Calculated properties

GeO2 (C2221), +2% biaxial strain in the (001) plane, other dimensions held by GGA-PBEsol => energy relative to the unstrained cell 1.867 meV/atom, mean in-plane stress, positive in tension 1.252 GPa
SrCo2P2 (strontium cobalt phosphide) (I4/mmm, #139), +1.6% uniaxial strain along [001] by CHGNet 0.3.0 (machine-learned potential) => energy relative to the unstrained cell 0.504 meV/atom, uniaxial stress, positive in tension 0.475 GPa
Ni2GeSi (Pmn2_1, #31), +3% biaxial strain in the (001) plane, other dimensions held by GGA-PBEsol (remark: doubtful) => energy relative to the unstrained cell 25.74 meV/atom
MgAgAs-type LuNiSb, +2.4% biaxial strain in the (111) plane by MACE-MPA-0 (machine-learned potential) => energy relative to the unstrained cell 13.60 meV/atom, mean in-plane stress, positive in tension 4.276 GPa
YSc2In2N5 (yttrium scandium indium nitride) (R-3m, #166), -1.5% biaxial strain in the (0001) plane, other dimensions held by GGA-PBE => energy relative to the unstrained cell 8.484 meV/atom, mean in-plane stress, positive in tension -7.143 GPa
cadmoselite (cadmium(II) selenide), +3% uniaxial strain along [0001] by Stillinger-Weber (force field) => energy relative to the unstrained cell 6.712 meV/atom, uniaxial stress, positive in tension 2.595 GPa
ScPb2NbO6 (Pmm2), +4.5% shear strain between [010] and [001] by GGA-PBE (remark: doubtful: the cells may differ in a second way, such as a distortion that only some of them made, so their differences needn't come from the stated change) => energy relative to the unstrained cell 3.022 meV/atom, shear stress 1.864 GPa
W3Mo2 intermetallic (C2/m, #12), +1.5% shear strain between [001] and [010] by EAM (force field) => energy relative to the unstrained cell 1.541 meV/atom, shear stress 2.075 GPa